| compound | symmetry | case | functional | remark | result |
|---|---|---|---|---|---|
| monoclinic HfO2 | P21/c | Pd migration by the interstitial mechanism, path: the lowest for long-range travel within one plane, charge +2 | DFT-r2SCAN | a rival form or path lies close; not checked against measurements | activation energy for migration under hydrostatic strain, volume change -1.5% 3.975 eV; activation energy for migration under hydrostatic strain, volume change +1.5% 3.477 eV; activation energy for migration under -2% biaxial strain in the (001) plane 3.277 eV; migration barrier E<sub>m</sub>, uniaxially stressed along [100] to -1% strain 3.752 eV; migration barrier E<sub>m</sub>, uniaxially stressed along [100] to +1% strain 3.672 eV |
| C | Fd-3m | interstitial fluorine diffusion, path: the lowest for long-range travel, charge +1 | DFT-r2SCAN | a change of spin could lower the barrier; this method missed its lab check | activation energy for migration under hydrostatic strain, volume change -1.5% 3.337 eV; activation energy for migration under hydrostatic strain, volume change +1.5% 3.198 eV; migration energy at -2% biaxial strain in the (001) plane for the most favorable orientation 3.062 eV; migration energy at +2% biaxial strain in the (001) plane for the most favorable orientation 2.924 eV; diffusion barrier for the most favourable orientation under uniaxial [110] loading, strain -1% 3.283 eV; diffusion barrier for the most favourable orientation under uniaxial [110] loading, strain +1% 3.364 eV |
| 3C-SiC | F-43m | Co migration by the interstitial mechanism, path: the lowest for long-range travel, charge 0 | DFT-r2SCAN | not checked against measurements | activation energy for migration under hydrostatic strain, volume change -1.5% 2.643 eV; activation energy for migration under hydrostatic strain, volume change +1.5% 2.448 eV; migration energy at -2% biaxial strain in the (001) plane for the most favorable orientation 2.654 eV; migration energy at +2% biaxial strain in the (001) plane for the most favorable orientation 2.249 eV; diffusion barrier for the most favourable orientation under uniaxial [110] loading, strain -1% 2.522 eV; diffusion barrier for the most favourable orientation under uniaxial [110] loading, strain +1% 2.441 eV |
| diamond cubic Si | Fd-3m | Sn migration by the interstitial mechanism, path: the lowest for long-range travel, charge +2 | DFT-r2SCAN | this method missed its lab check | activation energy for migration under hydrostatic strain, volume change -1.5% 1.309 eV; activation energy for migration under hydrostatic strain, volume change +1.5% 1.341 eV; migration energy at -2% biaxial strain in the (001) plane for the most favorable orientation 1.309 eV; migration energy at +2% biaxial strain in the (001) plane for the most favorable orientation 1.342 eV; diffusion barrier for the most favourable orientation under uniaxial [110] loading, strain -1% 1.303 eV; diffusion barrier for the most favourable orientation under uniaxial [110] loading, strain +1% 1.293 eV |